With DFT (PBEsol), we obtain for Ti3TaCo4Ga4 [Pmm2] a D(E) averaged from about 0.4 eV below to about 0.4 eV above EF of 1.024 states/eV per atom, a spin polarisation in the vicinity of the Fermi level of -8.48 % and a largest atomic spin magnetic moment of 0.813 μ_B.
With AM05, we obtain for silver rhenium fluoride (Ag3ReF7) [#8] a D(E) averaged from about 0.4 eV below to about 0.4 eV above EF of 0.323 states/eV per atom, a spin polarisation in the vicinity of the Fermi level of 91.08 % and a largest atomic spin magnetic moment of 2.401 μ_B.
Calculations on uranium gold antimonide (UAuSb2) [#129] (+1% (001) biaxial strain) with DFT (PBEsol) yield a D(E) averaged from about 0.4 eV below to about 0.4 eV above EF of 1.674 states/eV per atom, a strain energy per atom of 2.296 meV atom⁻¹ and a mean in-plane normal stress in the tension-positive convention of 1.478 GPa.
Calculations on Nb2CoAl4 [Cm] (spins ferromagnetic) with AM05 yield a D(E) averaged from about 0.4 eV below to about 0.4 eV above EF of 0.638 states/eV per atom, a spin polarisation in the vicinity of the Fermi level of -4.73 % and a largest atomic spin magnetic moment of 0.360 μ_B.
With r2SCAN meta-GGA, we obtain for Y3Cu3AlIn2 intermetallic [#38] (Amm2 ordered phase, 33% dissimilar pairs) a D(E) averaged from about 0.4 eV below to about 0.4 eV above EF of 0.484 states/eV per atom and a relative energy taking the Amm2 atomic ordering with 67% unlike-species pairs as zero of 2.848 meV atom⁻¹.
Calculations on P [Cmme] with DFT-LDA (remark: doubtful: it relaxed to a cell whose proportions differ from the given one's by over 8%) yield a D(E) averaged from about 0.4 eV below to about 0.4 eV above EF of 0.449 states/eV per atom.
Calculations on FeCoPd4Ni5 [Cm] (+3% biaxial strain in the (001) plane) with BEEF-vdW yield a D(E) averaged from about 0.4 eV below to about 0.4 eV above EF of 1.121 states/eV per atom, a spin polarisation in the vicinity of the Fermi level of -64.42 % and a largest atomic spin magnetic moment of 2.957 μ_B.
With rev-vdW-DF2, we obtain for HfMo3Se2Te6 [#156] (+2.4% axial strain in the [0001] direction) a D(E) averaged from about 0.4 eV below to about 0.4 eV above EF of 0.291 states/eV per atom.